First-principles data

bare MgO(100) surface, ligand transfer O* + POCl3 → O-POCl2* + Cl*, which hands Cl to a top Mg atom (originally bonded to 5 O), 1.41 nm² cell by ωB97M-V//r2SCAN+rVV10 (remark: not checked against measurements; a lower path may exist) → activation energy referenced to the starting configuration of the path 0.41 eV, ETS relative to the separated reactants -0.35 eV, activation barrier in the reverse direction 1.51 eV, effective barrier, defined as the largest rise from any state to a later state 0.41 eV
amorphous GaZnO_x (Ga/Zn = 1/1), Zn atom (bonded to 4 O; 3.33 Å from the defect) at an O vacancy (charge 0; the missing O was bonded to 1 Ga and 2 Zn; nearest metals Ga at 1.5 Å, Zn at 1.8 Å, Zn at 2.1 Å, Ga at 2.8 Å and Ga at 3.3 Å) by r²SCAN (remark: such values missed their lab check; a learned potential made the glass) → electric quadrupole interaction constant C_Q(⁶⁷Zn) 21.1 MHz, EFG tensor asymmetry 0.69
amorphous In-Ga-Zn oxide (In:Ga:Zn = 3:2:1), In atom (bonded to 6 O; 3.73 Å from the defect) at an O vacancy (charge +2; the missing O was bonded to 1 In and 2 Ga; nearest metals In at 2.2 Å, Ga at 2.4 Å, Ga at 3.2 Å, In at 3.7 Å and Ga at 3.8 Å) by r²SCAN (remark: not checked against measurements; a learned potential made the glass; without the cell's charged background, about 0.2 eV higher per unit of positive charge; with the core hole its sign may differ) → initial-state chemical shift of the In 1s binding energy from its mean in the defect-free film -0.07 eV, initial-state ΔBE(In 1s) vs. the same atom without the defect 0.03 eV
reaction Ni(tmeda)Cl2* → NiCl2* + tmeda* on Al-terminated NiAl(100), tmeda: tetramethylethylenediamine by r2SCAN+rVV10//rev-vdW-DF2 (remark: this method puts whole depositions too far uphill; may be bound too weakly, as this method favours another spin) → reaction energy with each species adsorbed separately 0.08 eV